Simulation summary

Within r²SCAN, a Ga atom (bonded to 4 O; 3.46 Å from the defect) at an O vacancy (charge +2; the missing O was bonded to 1 In, 1 Ga and 1 Zn; nearest metals Zn at 1.9 Å, In at 2.2 Å, Ga at 2.5 Å, Ga at 3.2 Å and Ga at 3.3 Å) in InGaZnO$_{4}$ (amorphous, low density, 4.75 g/cm³) (remark: such values missed their lab check; a learned potential made the glass) is found to have a gallium-71 quadrupolar coupling C_Q of 22.3 MHz and an EFG tensor asymmetry of 0.55.